A Zn atom (neighbours O at 1.91, 1.95 and 2.00 Å; H at 1.69 Å; nearest metal Zn at 3.02 Å; 1.69 Å from the defect) at an O vacancy holding one H (charge -1; as H on metal; the missing O was bonded to 2 In and 2 Zn; nearest metals Zn at 1.7 Å, Zn at 1.9 Å, In at 2.7 Å, In at 2.7 Å and Ga at 3.2 Å) in amorphous InGaZnO4 generated with a cooling rate of 270 K/ps was studied in HSE06 on r2SCAN geometries (remark: such values missed their lab check; a learned potential made the glass; metals trap two of the electrons, and in HSE06 such forms are almost never as stable as charge +1; includes a lasting rearrangement of the glass), where its ⁶⁷Zn C_Q equals -17.4 MHz and its asymmetry parameter η of the electric field gradient tensor equals 0.27.

an additional copper atom in the amorphous Ga2O3 matrix (averaged over cells with only the lowest-energy site of each counted) was studied in PBEsol on r2SCAN geometries (remark: not checked against measurements; a learned potential made the glass), where its (+1/+2) defect level above the top of the valence band equals 1.24 eV.